DFT results

According to r²SCAN, Ti2Ir2Co2CdGa [P-4m2] (remark: doubtful: the run may have ended in a false, metastable or unconverged electronic or spin state) has an average volume per atom of 14 Å³/atom.

According to rev-vdW-DF2, trigonal HfSnPtTe₆ [P3m1] has an average volume per atom of 29 Å³/atom.